Calculations on Hf<sub>3</sub>In<sub>5</sub> [Pmmm, #47] with SevenNet-l3i5 (machine-learned potential) yield a modulus of rigidity (Hill average) of 19.80 GPa, an E<sub>VRH</sub> of 55.20 GPa, a Poisson's ratio (Voigt–Reuss–Hill average) of 0.394, a longitudinal acoustic velocity (polycrystalline average) of 3.304 km/s, a transverse wave speed c<sub>T</sub> in a polycrystalline solid of 1.381 km/s and a Debye temperature derived from elastic moduli of 165.5 K. Calculations on ZrCo<sub>2</sub>Ga [Fm-3m, #225] (at the lattice parameters of ZrPd<sub>2</sub>Ga) with DFT-HSE06 yield a calculated bandgap of 0.0 eV. Calculations on BaMgNi<sub>5</sub>P<sub>2</sub> [P4/mmm, #123] with DFT-PBEsol yield a V/N of 15 Å³/atom. Calculations on HfTaGe [I4/mmm, #139] with DFT-r2SCAN yield a heat of formation of -0.6 eV atom⁻¹. With DFT-r2SCAN, we obtain for La2ScNi9 [R-3m] an electronic density of states near the Fermi level (within about 0.4 eV) of 0.934 states/eV per atom. Calculations on SnHg4S5 [P3m1] with PET-OMAD-S (machine-learned potential) (remark: without LO-TO splitting) yield a maximum zone-center phonon frequency (no LO-TO splitting) of 277 cm⁻¹. With DFT-r2SCAN, we obtain for CaPb<sub>4</sub>Se<sub>5</sub> [I4/m, #87] (at the lattice parameters of CaPb<sub>4</sub>S<sub>5</sub>) a median optical transition energy of 3.268 eV. Calculations on LaRu<sub>2</sub>Si [Cmcm, #63] (P = 16 GPa) with DFT-r2SCAN yield a V/N of 17 Å³/atom. With mBEEF, we obtain for Zr3S [P6322] a heat of formation of -0.8 eV atom⁻¹. With DFT-r2SCAN, we obtain for Y<sub>3</sub>ZnN [P4/mmm, #123] a heat of formation of -0.9 eV atom⁻¹. Calculations on CI<sub>3</sub>F<sub>3</sub>Si [C2/m, #12] with TASK yield a calculated minimum direct band gap of 4.488 eV. Calculations on Cu<sub>2</sub>FeAlO<sub>4</sub> [P-3m1, #164] with MS-PBEl yield an electronic density of states near the Fermi level (within about 0.2 eV) of 0.460 states/eV per atom, a spin polarization P close to the Fermi level of 12.21 % and a largest atomic spin magnetic moment of 3.203 μB. With M06-SX, we obtain for In<sub>3</sub>AlP<sub>2</sub>Sb<sub>2</sub> [Cm, #8] a calculated bandgap of 0.8 eV. Calculations on ZrFeSb [P63mc] with DFT-HSE06 (remark: doubtful: it includes the strain energy of another functional's geometry) yield a heat of formation of -0.4 eV atom⁻¹. With DFT-HSE06, we obtain for TaAs [Fm-3m, #225] an electronic density of states near the Fermi level (within about 0.2 eV) of 0.659 states/eV per atom, a mean Fermi speed of 7.263 10⁵ m/s, a modulus of rigidity (Hill average) of 61.01 GPa, an E<sub>VRH</sub> of 163.9 GPa, a second-order elastic constant C<sub>11</sub> of 421.3 GPa and a second-order elastic constant C<sub>12</sub> of 51.05 GPa. Calculations on PtAl3 [P63/mmc] with SevenNet-l3i5 (machine-learned potential) yield a heat of formation of -0.6 eV atom⁻¹.